Simulation summary

* LaPtBiO6 (No. 149): GGA-PBEsol (remark: without LO-TO splitting) highest zone-center phonon 641 cm⁻¹
* Mg3Zr (No. 187): r²SCAN density of states within about 0.2 eV of the Fermi level 0.586 states/eV per atom, mean Fermi velocity 4.434 10⁵ m/s, Drude plasma energy (mean over directions) 4.746 eV, Drude plasma energy (in the basal plane) 5.117 eV, Drude plasma energy (along c) 3.899 eV, resistivity times mean free path, ρλ (mean over directions) 13.38 10⁻¹⁶ Ω m²